Within PBEsol ΔSCF on r2SCAN+rVV10 geometries, a surface O atom (bonded to Si, and to Ga of the adsorbate; 0.3 Å below the adsorbate-free surface's top heavy atom) beside the adsorbed product of the step O-H* + GaMe3 → O-GaMe2* + CH4 on α-cristobalite SiO2(101) with 4.9 single silanols per nm² (coverage 0.61 per nm²) (remark: its lab check passed, but had no case like this; the product may have lower forms) is found to have an O 1s core-level binding energy (CLBE, from the surface's pre-adsorption vacuum level, aligned to one measured peak) of 536.45 eV and an O 1s relative binding energy (substrate line set to zero) of -1.49 eV.